CoSi (Pnma), (100) surface, 7.9 Å film by PBEsol+DMFT -> largest screened d-shell local moment in the paramagnetic phase 0.474 μB, largest equal-time local magnetic moment of any d shell 1.441 μB, quasiparticle mass enhancement factor m*/mb 1.774
MnCoPd6 (P4/mmm), neutral Pd vacancy (VPd) (next to 4 Mn and 8 Pd), 32-atom simulation cell by PBEsol+DMFT -> largest screened d-shell local moment in the paramagnetic phase 4.183 μB, largest equal-time local magnetic moment of any d shell 4.255 μB
(110) TaNi2Al3 surface (P4/mmm), slab thickness = 4.0 Å by PBEsol+DMFT -> largest screened d-shell local moment in the paramagnetic phase 0.054 μB, largest equal-time local magnetic moment of any d shell 0.944 μB, quasiparticle mass enhancement factor m*/mb 1.137
(11-20) Tl2MnSnCl6 surface (R-3), slab thickness = 3.7 Å by PBEsol+DMFT (remark: not the ground state) -> largest screened d-shell local moment in the paramagnetic phase 4.849 μB, largest equal-time local magnetic moment of any d shell 4.865 μB
CrCo3 (P4/mmm), Zn substituting for Co (next to 8 Co and 4 Cr), 1 in 24 by PBEsol+DMFT -> largest screened d-shell local moment in the paramagnetic phase 0.787 μB, largest equal-time local magnetic moment of any d shell 2.230 μB
SrCaMnSe3 (Cmcm) by PBEsol+DMFT (remark: not the ground state) -> largest screened d-shell local moment in the paramagnetic phase 4.739 μB, largest equal-time local magnetic moment of any d shell 4.766 μB
beta-zinc molybdenum oxide, Ge-for-O substitution (GeO) (2-fold site), doped with 12.5% germanium by PBEsol+DMFT -> largest screened d-shell local moment in the paramagnetic phase 1.802 μB, largest equal-time local magnetic moment of any d shell 2.218 μB
theta-tantalum mononitride, vanadium-for-Ta substitution, site fraction 1/18 by PBEsol+DMFT -> largest screened d-shell local moment in the paramagnetic phase 0.081 μB, largest equal-time local magnetic moment of any d shell 1.649 μB
L10 iron platinum (P4/mmm), Zn-for-Fe substitution (ZnFe), doped with 6.25% zinc by PBEsol+DMFT -> largest screened d-shell local moment in the paramagnetic phase 2.753 μB, largest equal-time local magnetic moment of any d shell 2.934 μB
lithium rubidium molybdate (RbLiMoO4) (Cc), Pd-for-Li substitution (PdLi), site fraction 1/4 by PBEsol+DMFT -> largest screened d-shell local moment in the paramagnetic phase 0.808 μB, largest equal-time local magnetic moment of any d shell 0.961 μB
RuCuO4 (Pnc2), neutral Cu-on-Ru antisite defect (CuRu), 24-atom simulation cell by PBEsol+DMFT -> largest screened d-shell local moment in the paramagnetic phase 0.295 μB, largest equal-time local magnetic moment of any d shell 1.756 μB
AgMnSnSe4 (Imma), Ni-for-Ag substitution (NiAg), site fraction 1/4 by PBEsol+DMFT -> largest screened d-shell local moment in the paramagnetic phase 3.616 μB, largest equal-time local magnetic moment of any d shell 3.791 μB
manganese aluminum (MnAl) (P4/mmm), Hf-for-Mn substitution (HfMn), site fraction 1/16 by PBEsol+DMFT -> largest screened d-shell local moment in the paramagnetic phase 2.522 μB, largest equal-time local magnetic moment of any d shell 2.925 μB
RhPtGe2 (Pmn2_1) by PBEsol+DMFT -> largest screened d-shell local moment in the paramagnetic phase 0.000 μB, largest equal-time local magnetic moment of any d shell 1.171 μB, quasiparticle mass enhancement factor m*/mb 1.038
CuGeO3 (C2/m) by PBEsol+DMFT (remark: not the ground state) -> largest screened d-shell local moment in the paramagnetic phase 0.872 μB, largest equal-time local magnetic moment of any d shell 0.947 μB
Co3Pd2Ni3 (P3m1), Fe-for-Ni substitution (FeNi) (site 2 of 3), doped with 16.7% iron by PBEsol+DMFT -> largest screened d-shell local moment in the paramagnetic phase 2.206 μB, largest equal-time local magnetic moment of any d shell 2.589 μB
Ti2Ag (P2/m) by PBEsol+DMFT -> largest screened d-shell local moment in the paramagnetic phase 0.499 μB, largest equal-time local magnetic moment of any d shell 1.743 μB, quasiparticle mass enhancement factor m*/mb 1.414
(110) Heusler TiFe2Ga surface, slab thickness = 4.1 Å by PBEsol+DMFT -> largest screened d-shell local moment in the paramagnetic phase 1.054 μB, largest equal-time local magnetic moment of any d shell 2.022 μB, quasiparticle mass enhancement factor m*/mb 2.366
RhCo4Ga5 (P4/mmm) by PBEsol+DMFT -> largest screened d-shell local moment in the paramagnetic phase 0.249 μB, largest equal-time local magnetic moment of any d shell 1.386 μB
Co (P6/mmm), (0001) surface, 11.2 Å film by PBEsol+DMFT -> largest screened d-shell local moment in the paramagnetic phase 1.110 μB, largest equal-time local magnetic moment of any d shell 1.699 μB, quasiparticle mass enhancement factor m*/mb 2.501
Y2MnAuC (P4/mmm), B-for-C substitution (BC), site fraction 1/6 by PBEsol+DMFT -> largest screened d-shell local moment in the paramagnetic phase 2.946 μB, largest equal-time local magnetic moment of any d shell 3.243 μB
Ni2ZnAl2 (P-3m1), (0001) surface, 4.9 Å film by PBEsol+DMFT -> largest screened d-shell local moment in the paramagnetic phase 0.039 μB, largest equal-time local magnetic moment of any d shell 0.917 μB, quasiparticle mass enhancement factor m*/mb 1.100
PtZn3, (100) film, about 8 Å thick, with Ni for the outermost Pt by PBEsol+DMFT -> largest screened d-shell local moment in the paramagnetic phase 0.033 μB, largest equal-time local magnetic moment of any d shell 0.884 μB, quasiparticle mass enhancement factor m*/mb 1.075